Compound & Symmetry & Case & Theory & Remark & Cleavage energy E$_{cl}$ [J m-2] \\
\hline
Bi$_{4}$S$_{3}$Te$_{3}$ & C2/m & two-dimensional (2D) nanosheet, 1L & PBE+D3(BJ) & - & 0.35 \\
TiS3 & P21/m & sheet, 1 layer & rev-vdW-DF2 & - & 0.39 \\
InGaSeTe & R3m & two-dimensional (2D) nanosheet, number of layers: 2 & PBE+D3(BJ) & - & 0.32 \\
W$_{2}$S$_{3}$Se & Cm & two-dimensional (2D) nanosheet, number of layers: 5 & r²SCAN+rVV10 & doubtful: it includes the strain energy of another functional's geometry & 0.38 \\
litharge (PbO) & - & two-dimensional (2D) nanosheet, number of layers: 2 & rev-vdW-DF2 & - & 0.29 \\
1T-SnSe$_{2}$ & P$\bar{3}$m1 & two-dimensional (2D) nanosheet, 1L & PBE+D3(BJ) & - & 0.36 \\
In2SeS & P3m1 & sheet, 1 layer & PBE+D3(BJ) & - & 0.30 \\
TaMo$_{3}$Se$_{8}$ & Cm & two-dimensional (2D) nanosheet, number of layers: 2 & r²SCAN+D3(BJ) & - & 0.50 \\
Sb$_{2}$Se$_{2}$Te & R$\bar{3}$m & two-dimensional (2D) nanosheet, 1L & SevenNet-l3i5+D3(BJ) (machine-learned potential) & - & 0.43 \\
tetragonal BaSnF4 & - & 2D form, 2-layer stack & PBE+D3 & - & 0.29 \\
PbCdTe$_{2}$ & R3m & two-dimensional (2D) nanosheet, number of layers: 2 & PET-OMat-S+D3(BJ) (machine-learned potential) & - & 0.33 \\
SnCuO$_{2}$ & P4mm & two-dimensional (2D) nanosheet, number of layers: 3 & PBE+D3(BJ) & - & 0.40 \\
SnSSe & P3m1 & two-dimensional (2D) nanosheet, number of layers: 2 & PET-OMAD-S+D3(BJ) (machine-learned potential) & - & 0.53 \\
3R-WS$_{2}$ & R3m & two-dimensional (2D) nanosheet, number of layers: 2 & rev-vdW-DF2 & - & 0.40 \\
GeO & P4/nmm & two-dimensional (2D) nanosheet, number of layers: 5 & r²SCAN+rVV10 & - & 0.66 \\
GeSb$_{2}$Se$_{4}$ & R3m & two-dimensional (2D) nanosheet, 1L & DFT (LDA) & - & 0.34 \\
CdCl$_{2}$ & R$\bar{3}$m & two-dimensional (2D) nanosheet, number of layers: 2 & SevenNet-0+D3(BJ) (machine-learned potential) & - & 0.18 \\
Sn$_{3}$S$_{4}$Se$_{2}$ & Cm & two-dimensional (2D) nanosheet, number of layers: 2 & PET-OMat-S+D3(BJ) (machine-learned potential) & - & 0.35 \\
BiSbTe$_{3}$ & P2/m & two-dimensional (2D) nanosheet, number of layers: 2 & SevenNet-l3i5+D3(BJ) (machine-learned potential) & - & 0.45 \\
trigonal Ge3SSeTe & P3m1 & two-dimensional structure, 2-layer stack & DFT (LDA) & - & 1.32 \\
BiSbSe$_{2}$Te & R$\bar{3}$m & two-dimensional (2D) nanosheet, number of layers: 2 & SevenNet-l3i5+D3(BJ) (machine-learned potential) & - & 0.40 \\
BiSbSe3 & R3m & sheet, 3 layers & optB86b-vdW & doubtful: it includes the strain energy of another functional's geometry & 0.37 \\
ZnCl2 & R-3m & sheet, 4 layers & rev-vdW-DF2 & - & 0.22 \\
FeSe & P4/nmm & two-dimensional (2D) nanosheet, number of layers: 4 & DFT (LDA) & doubtful & 0.39 \\
tellurite (TeO$_{2}$) & - & two-dimensional (2D) nanosheet, number of layers: 2 & SevenNet-0+D3(BJ) (machine-learned potential) & - & 0.61 \\
Ga$_{2}$AsI & Cm & two-dimensional (2D) nanosheet, 1L & r²SCAN+D3(BJ) & - & 0.25 \\
ε-InSe & P$\bar{6}$m2 & two-dimensional (2D) nanosheet, number of layers: 3 & PBE+D3(BJ) & - & 0.31 \\
CdI2O6 & P212121 & sheet, 1 layer & SevenNet-0+D3(BJ) (machine-learned potential) & - & 0.83 \\
ZrTiS$_{2}$Se$_{2}$ & Pm & two-dimensional (2D) nanosheet, 1L & PBE+D3(BJ) & - & 0.48 \\
InS & C2/m & two-dimensional (2D) nanosheet, number of layers: 2 & PET-OMat-S+D3(BJ) (machine-learned potential) & - & 0.57 \\
ZnBi$_{2}$Se$_{4}$ & R$\bar{3}$m & two-dimensional (2D) nanosheet, 1L & PBEsol+D3 & - & 0.54 \\
TaMoS$_{4}$ & C2/m & two-dimensional (2D) nanosheet, number of layers: 2 & PBE+D3(BJ) & - & 0.57 \\